First-principles data

Task: estimate the r2SCAN result for the (100) surface of CoNi7Si8 (space group P-1) (no spin).
Answer: surface energy 1.97 J/m²

Task: estimate the r2SCAN result for FeOsIrGe(211) surface (space group #216).
Answer: surface energy 1.90 J/m²

Task: estimate the r2SCAN result for the (10-11) surface of Zr2BS (space group P63/mmc).
Answer: surface energy 1.92 J/m²

Task: estimate the r2SCAN result for the (210) surface of ZrNiSn (zirconium nickel tin) (space group #62).
Answer: surface energy 1.50 J/m²

Task: estimate the r2SCAN+rVV10 result for LiBa₂BiTe(112̄0) surface (space group #194).
Answer: surface energy 0.63 J/m²

Q: What does r2SCAN give for AuTi₆O₁₂Cl(112̄) surface (space group #15)?
A: The surface energy is 0.50 J/m².

Task: estimate the r2SCAN result for Zr₃₀In₅CBi₁₈(112̄0) surface (space group #166).
Answer: surface energy 0.93 J/m²

Q: What does r2SCAN give for ScZr₂C₂N(001) surface (space group #71)?
A: The surface energy is 1.56 J/m².

Task: estimate the r2SCAN result for Ac₃BC₂N(010) surface (space group #10) (remark: perhaps lowered by a distortion).
Answer: surface energy 0.75 J/m²

Task: estimate the r2SCAN+rVV10 result for the (111) surface of B₂S₃ (boron sulfide) (space group #8) (remark: perhaps lowered by a distortion).
Answer: surface energy 0.48 J/m²

Task: estimate the r2SCAN result for the (001) surface of Ba₂Si₃O₈ (dibarium trisilicate) (space group #14).
Answer: surface energy 0.58 J/m²

Q: What does r2SCAN give for the (310) surface of Pd5Au4Sn (space group P4/m)?
A: The surface energy is 1.31 J/m².